Calculated properties

When HfGeZrTiO8 [#6] is calculated with DFT-r2SCAN, the hole mass (harmonic mean over directions) is 1.828 m_e.

When a 2D sheet of 2H-stannic sulfide [#164] (1-layer) is calculated with PBE+D3(BJ), the hole mass (harmonic mean over directions) is 0.475 m_e.

We ran DFT-PBEsol on HfZrGeSiO8 [#82] (remark: doubtful) and found that its hole mass (harmonic mean over directions) is 1.460 m_e.

We ran DFT-r2SCAN on Ca2CrWO8 [#119] and found that its hole mass (harmonic mean over directions) is 7.934 m_e, its shear modulus (Hill average) is 30.73 GPa, its Young's modulus (Hill average) is 81.78 GPa, its highest zone-centre vibration of the computed cell is 984.2 cm⁻¹ and its energy of mixing from CaCrO4 and CaWO4 in the I41/amd structure is 0.334 meV/atom.

We ran DFT (LDA) on AlVC2 [#160] and found that its hole mass (harmonic mean over directions) is 1.292 m_e.

We ran DFT-r2SCAN on Sr3Zr2SnO9 [#65] (remark: doubtful) and found that its hole mass (harmonic mean over directions) is 1.227 m_e.

We ran SCAN on YAl3P3N [#8] and found that its hole mass (harmonic mean over directions) is 0.504 m_e.

When BaSrHfTiO6 [#47] is calculated with LAK (remark: doubtful), the hole mass (harmonic mean over directions) is 1.298 m_e.

When Hg4ZnCdTe6 [C2] is calculated with RPBE (remark: doubtful), the hole mass (harmonic mean over directions) is 0.515 m_e.

When a 2D sheet of 3R-moly disulfide [#160] (N = 3 layers) is calculated with PBE+D3(BJ), the hole mass (harmonic mean over directions) is 0.747 m_e.

We ran DFT-PBEsol on Cs3P2Cl9 [P-3m1] and found that its hole mass (harmonic mean over directions) is 0.919 m_e.

When YScAlN3 [#15] is calculated with DFT-PBEsol, the hole mass (harmonic mean over directions) is 0.415 m_e.

We ran DFT-PBEsol on ordered Sc0.5In0.5N [#166] and found that its hole mass (harmonic mean over directions) is 0.400 m_e, its shear modulus (Hill average) is 110.1 GPa, its Young's modulus (Hill average) is 277.8 GPa, its elastic constant C11 is 385.1 GPa and its elastic constant C12 is 112.8 GPa.

We ran DFT (LDA) on CdHgZnS3 [P3m1] (remark: doubtful: the gap is so narrow that the bands may be inverted) and found that its hole mass (harmonic mean over directions) is 0.091 m_e.

When ordered Hf0.5Zr0.5Cl4 [#3] is calculated with DFT-PBE (remark: doubtful), the hole mass (harmonic mean over directions) is 2.098 m_e.

When Sb2STe2 [R3m] is calculated with PBE+D3(BJ), the hole mass (harmonic mean over directions) is 0.181 m_e, the shear modulus (Hill average) is 25.32 GPa, the Young's modulus (Hill average) is 63.12 GPa, the elastic constant C11 is 85.52 GPa and the elastic constant C12 is 26.41 GPa.

When ordered Na0.75Li0.25S [#187] is calculated with PBE+D3(BJ), the hole mass (harmonic mean over directions) is 0.856 m_e.

When Zr2HfPbSi2O12 [#5] is calculated with DFT-PBE (remark: doubtful), the hole mass (harmonic mean over directions) is 3.755 m_e.

When Al2PSb [P-4m2] is calculated with DFT-PBEsol, the hole mass (harmonic mean over directions) is 0.235 m_e.

When SnHfSi2O8 [#44] is calculated with DFT-PBE, the hole mass (harmonic mean over directions) is 1.670 m_e and the highest zone-centre vibration of the computed cell is 850.3 cm⁻¹.

We ran DFT-PBE on AgP2BiSe6 [P21] and found that its hole mass (harmonic mean over directions) is 2.368 m_e.

When Rb2CdI2Cl2 [I4/mmm] is calculated with DFT-PBE (remark: doubtful), the hole mass (harmonic mean over directions) is 1.486 m_e.

We ran r²SCAN+D3(BJ) on ordered SnS1.5Se0.5 [#8] and found that its hole mass (harmonic mean over directions) is 0.600 m_e.

When W3MoS6O2 [#8] is calculated with DFT-r2SCAN, the hole mass (harmonic mean over directions) is 0.681 m_e.